Computed values

- tetragonal AgAlTe2 (silver aluminum telluride) [I-42d], carriers: electrons: PBEsol, with HSE06's band energies best-axis electron mobility from a full-matrix-element calculation 1300 cm² V⁻¹ s⁻¹, μ_n in the basal plane of a hexagonal, trigonal or tetragonal structure 1200 cm² V⁻¹ s⁻¹, electron mobility μ_n parallel to c (tetragonal, trigonal or hexagonal symmetry) 1300 cm² V⁻¹ s⁻¹, μ_w (n-type) 65 cm² V⁻¹ s⁻¹, electron transport lifetime τ_tr 100 fs, abs(S) at n_e = 10¹⁸ cm⁻³ (same model) 220 μV K⁻¹
- tetragonal Cd2SeS [I-42d], carriers: both: PBEsol, with HSE06's band energies best-axis electron mobility from a full-matrix-element calculation 650 cm² V⁻¹ s⁻¹, μ_n in the basal plane of a hexagonal, trigonal or tetragonal structure 650 cm² V⁻¹ s⁻¹, electron mobility μ_n parallel to c (tetragonal, trigonal or hexagonal symmetry) 620 cm² V⁻¹ s⁻¹, weighted electron mobility μ(m*_DOS/m_e)^(3/2) 33 cm² V⁻¹ s⁻¹, electron transport lifetime τ_tr 53 fs, abs(S) at n_e = 10¹⁸ cm⁻³ (same model) 210 μV K⁻¹
- Ga2SiTe [I-42d], carriers: electrons: PBEsol, with HSE06's band energies best-axis electron mobility from a full-matrix-element calculation 290 cm² V⁻¹ s⁻¹, μ_n in the basal plane of a hexagonal, trigonal or tetragonal structure 290 cm² V⁻¹ s⁻¹, electron mobility μ_n parallel to c (tetragonal, trigonal or hexagonal symmetry) 100 cm² V⁻¹ s⁻¹, weighted electron mobility μ(m*_DOS/m_e)^(3/2) 180 cm² V⁻¹ s⁻¹, electron transport lifetime τ_tr 55 fs, abs(S) at n_e = 10¹⁸ cm⁻³ (same model) 450 μV K⁻¹
- calcite-type GaBO3 [R-3c], carriers: electrons: PBEsol, with HSE06's band energies best-axis electron mobility from a full-matrix-element calculation 80 cm² V⁻¹ s⁻¹, μ_n in the basal plane of a hexagonal, trigonal or tetragonal structure 80 cm² V⁻¹ s⁻¹, electron mobility μ_n parallel to c (tetragonal, trigonal or hexagonal symmetry) 26 cm² V⁻¹ s⁻¹, weighted electron mobility μ(m*_DOS/m_e)^(3/2) 34 cm² V⁻¹ s⁻¹, electron transport lifetime τ_tr 21 fs, abs(S) at n_e = 10¹⁸ cm⁻³ (same model) 390 μV K⁻¹
- orthorhombic Mg2ZnO3 (magnesium zinc oxide) [Immm], carriers: electrons: PBEsol, with HSE06's band energies best-axis electron mobility from a full-matrix-element calculation 250 cm² V⁻¹ s⁻¹, weighted electron mobility μ(m*_DOS/m_e)^(3/2) 43 cm² V⁻¹ s⁻¹, electron transport lifetime τ_tr 44 fs, abs(S) at n_e = 10¹⁸ cm⁻³ (same model) 300 μV K⁻¹, percentage of n-type resistivity due to acoustic-phonon scattering, rounded to the nearest 5% 0.00 %, m*_DOS (electrons, HSE06 bands) 0.32 m0
- 2H-WS2, carriers: both: PBEsol, with HSE06's band energies best-axis electron mobility from a full-matrix-element calculation 200 cm² V⁻¹ s⁻¹, μ_n in the basal plane of a hexagonal, trigonal or tetragonal structure 200 cm² V⁻¹ s⁻¹, electron mobility μ_n parallel to c (tetragonal, trigonal or hexagonal symmetry) 200 cm² V⁻¹ s⁻¹, weighted electron mobility μ(m*_DOS/m_e)^(3/2) 470 cm² V⁻¹ s⁻¹, electron transport lifetime τ_tr 63 fs, abs(S) at n_e = 10¹⁸ cm⁻³ (same model) 500 μV K⁻¹
- monoclinic InGaTe3 (indium gallium telluride) [Cc]: PBEsol, with HSE06's band energies (remark: not converged) best-axis electron mobility from a full-matrix-element calculation 310 cm² V⁻¹ s⁻¹
- monoclinic Sr3Ga2As4 (strontium gallium arsenide) [C2/c], carriers: electrons: PBEsol, with HSE06's band energies (remark: not converged) best-axis electron mobility from a full-matrix-element calculation 180 cm² V⁻¹ s⁻¹, weighted electron mobility μ(m*_DOS/m_e)^(3/2) 56 cm² V⁻¹ s⁻¹, electron transport lifetime τ_tr 27 fs
- orthorhombic MgZnS2 (magnesium zinc sulfide) [Pna2_1], carriers: electrons: PBEsol, with HSE06's band energies best-axis electron mobility from a full-matrix-element calculation 280 cm² V⁻¹ s⁻¹, weighted electron mobility μ(m*_DOS/m_e)^(3/2) 32 cm² V⁻¹ s⁻¹, electron transport lifetime τ_tr 39 fs, abs(S) at n_e = 10¹⁸ cm⁻³ (same model) 260 μV K⁻¹, percentage of n-type resistivity due to acoustic-phonon scattering, rounded to the nearest 5% 5 %, m*_DOS (electrons, HSE06 bands) 0.24 m0
- tetragonal Ag2ZnSiTe4 [I-4], carriers: electrons: PBEsol, with HSE06's band energies (remark: not converged) best-axis electron mobility from a full-matrix-element calculation 1900 cm² V⁻¹ s⁻¹, μ_n in the basal plane of a hexagonal, trigonal or tetragonal structure 1700 cm² V⁻¹ s⁻¹, electron mobility μ_n parallel to c (tetragonal, trigonal or hexagonal symmetry) 1900 cm² V⁻¹ s⁻¹, weighted electron mobility μ(m*_DOS/m_e)^(3/2) 92 cm² V⁻¹ s⁻¹, electron transport lifetime τ_tr 150 fs
- orthorhombic CuCdAlS3 (copper cadmium aluminum sulfide) [C222_1], carriers: electrons: PBEsol, with HSE06's band energies best-axis electron mobility from a full-matrix-element calculation 430 cm² V⁻¹ s⁻¹, weighted electron mobility μ(m*_DOS/m_e)^(3/2) 40 cm² V⁻¹ s⁻¹, electron transport lifetime τ_tr 51 fs, abs(S) at n_e = 10¹⁸ cm⁻³ (same model) 260 μV K⁻¹, percentage of n-type resistivity due to acoustic-phonon scattering, rounded to the nearest 5% 5 %, m*_DOS (electrons, HSE06 bands) 0.22 m0